Calculated properties

r2SCAN+rVV10 predicts that CuIn₅Se₈ (space group C2, no. 5) has a hydrostatic pressure coefficient of the energy gap of 22.6 meV/GPa, a theoretical band gap volume deformation potential of -0.81 eV, a theoretical change in the smallest direct energy gap per unit volumetric strain of -0.81 eV and an inverse volume compressibility of 35.8 GPa.

r²SCAN gives Zr₅Si₂Sb (space group I4/mcm, no. 140) (remark: metallic, and in good metals electrons carry most of the heat) a B/G of 1.70, a longitudinal speed of sound of 5.91 km/s, a shear-wave speed c_s of 3.40 km/s, a v_m of 3.77 km/s, a Debye characteristic temperature of 412 K and a minimum lattice thermal conductivity of 0.95 W m-1 K-1.

r²SCAN predicts that β-SnF2 (space group P212121) has an energy separation ΔE to the next valence band of 0.64 eV.

r²SCAN predicts that NaCl-type ErP has an intensity reflection coefficient at 450 nm of 33 %, an intensity reflection coefficient at 550 nm of 35 %, an intensity reflection coefficient at 633 nm of 37 % and an intensity reflection coefficient at 650 nm of 37 %.

r²SCAN predicts that AmZn₃P₃ (space group Cmcm, no. 63) has a DOS(E_F) of 0.39 per eV per atom.

r²SCAN gives LaCo₂Sb₂ (space group P4/nmm, no. 129) a DOS(E_F) of 0.61 per eV per atom.

r2SCAN+rVV10 gives C₁₁H₁₄N₃O₅P (space group P1̄, no. 2) an avg. Bader vol. (C) of 9.5 Å^3, an avg. Bader vol. (H) of 5.7 Å^3, an avg. Bader vol. (P) of 3.7 Å^3, an avg. Bader vol. (O) of 16.0 Å^3 and an avg. Bader vol. (N) of 14.9 Å^3.

r²SCAN gives RbGa₃ (space group I4̄m2, no. 119) an incompressibility of 38 GPa.

r²SCAN predicts that Fr₂CuF₆ (space group I4/mmm, no. 139) has an electron mass m* in the basal (ab) plane of 15 mₑ and a m_e* along c of 11 mₑ.

r²SCAN predicts that Cs₂Hg(CO₃)₂ (space group C2/m, no. 12) has an energy separation ΔE to the next valence band of 0.61 eV.

r²SCAN gives tin-119 Mössbauer spectra of SrAgInSn₂ (space group I4̄m2, no. 119) an isomer shift (IS) at the Sn site relative to CaSnO₃ or SnO₂ of 1.97 mm/s, a QS(Sn) of 0.98 mm/s, an electric field gradient V_zz at Sn of -11.4 ×10²¹ V/m² and an electric field gradient asymmetry η at the tin nucleus of 0.46.

r²SCAN gives Au₄InBi (space group Cmcm, no. 63) a DOS at E_F with SOC of 0.32 per eV per atom.

r²SCAN predicts that YPtAl (space group P2₁/m, no. 11) has a V/N of 19.7 Å³ per atom.

r2SCAN+U shifted to the HSE06 gap predicts that MnGeO₄ (space group Cmmm, no. 65) has an a-axis refractive index at 589 nm of 2.51, a n_b(589 nm) of 2.38 and a refractive index along the c axis at 589 nm of 2.60.

r²SCAN gives Sc₂NbMn₅B₂ (space group P4/mbm, no. 127) a DOS(E_F) of 0.52 per eV per atom.

r2SCAN shifted to the HSE06 gap predicts that YTaO₄ (space group P2₁/c, no. 14) has a long-wavelength refractive index of 2.07, a clamped-ion dielectric permittivity ε(∞) of 4.28, a n(589 nm) of 2.11, a Δn(λ → ∞) of 0.055, a Δn(589 nm) of 0.060 and an Abbe value of 36.

r2SCAN shifted to the HSE06 gap gives Sr₈Ni₃N₈ (space group C2/m, no. 12) a refractive index for 589 nm light polarised at an angle of 7° to the b-axis of 2.53, a n at 589 nm along the indicatrix axis 6° from the crystallographic c axis of 2.95 and a refractive index n for 589 nm light polarised nearly normal to the b–c plane of 3.30.

r²SCAN predicts that Sc₂Fe₃Pt (space group P6₃/mmc, no. 194) has an average net Bader charge per Sc atom of 1.50 e, an average net Bader charge per Fe atom of -0.35 e and an average net Bader charge per Pt atom of -1.96 e.

r²SCAN predicts that Sc₃IrC₄ (space group C2/m, no. 12) has an average net Bader charge per Sc atom of 1.69 e, an average net Bader charge per Ir atom of -0.32 e and an average net Bader charge per C atom of -1.19 e.

r²SCAN gives Ti6Ni7Al16 (space group Fm-3m) a Drude plasma frequency of 2.43 eV, a v_F,rms of 3.08 ×10⁵ m/s and an electrical resistivity times electron MFP of 29.4 ×10⁻¹⁶ Ω m².

HSE gives VHBr₄ (space group C2/c, no. 15) a theoretical minimum vertical gap between the valence and conduction bands of 2.43 eV.

r²SCAN gives Sm₄MgRh (space group F4̄3m, no. 216) an Im ε_inter at ħω = 0.5 eV of 90, an Im ε_inter at ħω = 0.75 eV of 60, an Im ε_inter at ħω = 1 eV of 47, an Im ε_inter at ħω = 1.25 eV of 28, an Im ε_inter at ħω = 1.5 eV of 22 and an Im ε_inter at ħω = 2 eV of 22.

r²SCAN predicts that Sc₂Ti₃Ga₄ (space group P2₁/c, no. 14) has a DOS(E_F) of 0.68 per eV per atom.

r²SCAN predicts that YAlIrO₆ (space group P3̄1c, no. 163) has a m_h* (ab plane) of 3.0 mₑ and a hole mass parallel to the c-axis of 2.5 mₑ.